First-principles data

When Ge–Ge bond scission by HF2⁻ in water for the germanium model cluster GeHF2–GeH3 (3 additional explicit H₂O, etchant at 1 mol L⁻¹, associative reaction path) is calculated with PBE0-D3(BJ)/SMD//B3LYP-D4 (remark: this method missed its lab check; in ωB97M-V/SMD it lies below a neighboring minimum, so is no barrier from that side), the ΔG(TS2) vs. separated reactants (Ge–F formation, 2 H transfers, 25 °C) is 61.5 kJ/mol.

When the aqueous cleavage of the Si-Ge bond of SiF3-GeH3 (a cluster model of SiGe) by OH⁻ (3 further explicit waters, etchant at 1 mol/L, associative path) is calculated with ωB97M-V/C-PCM//B3LYP-D4 (remark: this method missed its lab check; in ωB97M-V/SMD it lies below a neighboring minimum, so is no barrier from that side), the free energy of the second transition state (2 hydrogen transfers) with respect to the isolated reactants at 25 °C is 9.3 kJ/mol and the G_rel (TS5, H transfer, 25 °C, zero at separated reactants) is -59.2 kJ/mol.

When hydrolysis of the Ge–S bond in the GeS2 cluster model GeH2(OH)-SGeH3 by H2O in aqueous solution (in neat water with 3 additional explicit waters, associative route) is calculated with LC-ωPBE-D3(BJ)/SMD//B3LYP-D4 (remark: this method missed its lab check; no saddle was found, so a constrained structure stands in for it), the Gibbs free energy of TS2 (Ge–S bond cleavage) relative to the separated reactants at 25 °C is 97.0 kJ/mol.

We ran ωB97M-V/C-PCM//B3LYP-D4 on the aqueous cleavage of the Si-O bond of SiH2(OH)-OSiH3 (a cluster model of hydrogen silsesquioxane) by HF2⁻ (3 further explicit waters, etchant at 1 mol/L, associative path) (remark: this method missed its lab check; no saddle was found, so a constrained structure stands in for it) and found that its Gibbs free energy ΔG at 25 °C of the second transition state, in which the Si–O bond breaks and H is transferred, referenced to infinitely separated reactants is 41.0 kJ/mol.

We ran LC-ωPBE-D3(BJ)/SMD//B3LYP-D4 on the aqueous cleavage of the Si-O bond of Si(OH)-O at a corner of the cage Si4O6, whose other corners bear H (a cluster model of SiO2) by HF (3 further explicit waters, etchant at 1 mol/L, associative path) (remark: this method missed its lab check; in ωB97M-V/SMD it lies below a neighboring minimum, so is no barrier from that side) and found that its Gibbs free energy ΔG at 25 °C of the second transition state, in which the Si–O bond breaks and H is transferred, referenced to infinitely separated reactants is 25.0 kJ/mol.

When the aqueous cleavage of the B-O bond of B(OH)2-OPO(OH)2 (a cluster model of borophosphosilicate glass) by acid hydrolysis with H3O⁺ (3 further explicit waters, etchant at 1 mol/L, associative path) is calculated with ωB97M-V/SMD//B3LYP-D4 (remark: this method missed its lab check; in ωB97M-V/SMD it lies below a neighboring minimum, so is no barrier from that side; probably too high, as the hydronium must stay beside the bond), the relative Gibbs energy of TS2 (hydrogen transfer, 25 °C, separated reactants as zero) is 34.9 kJ/mol.

When the aqueous cleavage of the B-O bond of [B(OH)F2-OSiH3]⁻ (a cluster model of borosilicate glass) by H3PO4 (3 further explicit waters, etchant at 1 mol/L, dissociative path) is calculated with ωB97M-V/SMD//B3LYP-D4 (remark: this method missed its lab check; no saddle was found, so a constrained structure stands in for it), the ΔG‡(TS2) with respect to the separated reactants for B–O bond formation at 25 °C is 60.5 kJ/mol.

We ran LC-ωPBE-D3(BJ)/SMD//B3LYP-D4 on aqueous-phase HCl attack cleaving the Nb–N linkage of the NbO(OH)2-NHNbO(OH)2 cluster representing an oxidized niobium nitride surface (3 additional explicit water molecules, 1 M preassociated etchant, incoming ligand binds to the metal first) (remark: this method missed its lab check; no saddle was found, so a constrained structure stands in for it; includes the metal's uptake of water; the metal may hold too few waters; forms with a further bridge, which can be much lower, were left out) and found that its Gibbs free energy of TS2 (Nb–N bond cleavage) relative to the separated reactants at 25 °C is -59.6 kJ/mol.

When the aqueous cleavage of the Si-O bond of SiF2-O in the ring SiF2O(SiH2O)4 (a cluster model of SiO2) by water (in neat water with 3 additional explicit waters, associative route) is calculated with r²SCAN-D4/SMD//B3LYP-D4 (remark: this method missed its lab check; in ωB97M-V/SMD it lies below a neighboring minimum, so is no barrier from that side), the relative Gibbs energy of TS2 (hydrogen transfer, 25 °C, separated reactants as zero) is 6.8 kJ/mol, the ΔG‡ for H transfer via TS3 measured from the separated reactants at 25 °C is 28.9 kJ/mol and the G_rel of the 4th TS (Si–O bond-breaking step, 25 °C, separated reactants as reference) is 38.6 kJ/mol.

We ran r²SCAN-D4/SMD//B3LYP-D4 on Ge–Si bond cleavage in Ge(SiH3)(OH)2-SiH3 (a cluster model of SiGe) by HF2⁻ in aqueous solution (1 further explicit water, etchant at 1 mol/L, associative path) (remark: this method missed its lab check; no saddle was found, so a constrained structure stands in for it; with so few waters the separated reactants lie too high, so the etchant seems too reactive) and found that its Gibbs free energy of TS2 (Ge–Si bond cleavage) relative to the separated reactants at 25 °C is 127.1 kJ/mol.

We ran r²SCAN-D4/SMD//B3LYP-D4 on aqueous Si–N bond cleavage by H3PO4 at a SiF-NH corner site of the Si4(NH)6 cage model of silicon nitride (other corners H-terminated) (3 additional explicit H₂O, etchant at 1 mol L⁻¹, associative reaction path) (remark: this method missed its lab check; in ωB97M-V/SMD it lies below a neighboring minimum, so is no barrier from that side) and found that its Gibbs free energy of TS2 (Si–N bond cleavage) relative to the separated reactants at 25 °C is -31.7 kJ/mol.

When the reaction in which the HF2⁻ anion in water splits the Si–N bond of Si(NH2)-NH at one vertex of a Si4(NH)6 cage mimicking silicon nitride (all other vertices bearing H) (3 additional explicit H₂O, etchant at 1 mol L⁻¹, associative reaction path) is calculated with LC-ωPBE-D3(BJ)/SMD//B3LYP-D4 (remark: this method missed its lab check; in ωB97M-V/SMD it lies below a neighboring minimum, so is no barrier from that side), the Gibbs free energy of TS2 (Si–N bond cleavage) relative to the separated reactants at 25 °C is -9.1 kJ/mol.